{"formula": "vanadium nitride", "sg": "P63/mmc", "case": "-1% biaxial strain in the (0001) plane", "xc": "PET-OMat-S (machine-learned potential)", "strain energy E_s [meV per atom]": 3.312, "average in-plane stress (tensile positive) [GPa]": -6.238}
{"formula": "Ba2TiSnO6", "sg": "P4/mmm", "case": "+2% biaxial strain in the (001) plane, other dimensions held", "xc": "r2SCAN", "strain energy E_s [meV per atom]": 11.74, "average in-plane stress (tensile positive) [GPa]": 7.110}
{"formula": "Mg4ZrN4", "sg": "P-43m", "case": "+1.5% biaxial strain in the (001) plane, other dimensions held", "xc": "PET-OMAD-S (machine-learned potential)", "strain energy E_s [meV per atom]": 5.578, "average in-plane stress (tensile positive) [GPa]": 4.394}
{"formula": "WMoO6", "sg": "P21/m", "case": "-3% uniaxial strain along [001]", "xc": "MACE-MPA-0 (machine-learned potential)", "strain energy E_s [meV per atom]": 6.186, "σ (uniaxial, tension positive) [GPa]": -4.463}